{"formula": "fluorinated β-Ga2O3(010), with 11.6 F per nm²", "case": "reaction Ga* + 3 F* + 3 HCl(g) → Ga vacancy + GaCl3(g) + 3 HF(g) at a top Ga atom (originally bonded to 3 F and 2 O), 1.37 nm² cell", "xc": "ωB97M-V//r2SCAN+rVV10", "remark": "r2SCAN+rVV10 missed its lab check on which materials etch; the surface is metastable, as it has a lower form", "overall reaction energy per removed atom [eV]": 3.72}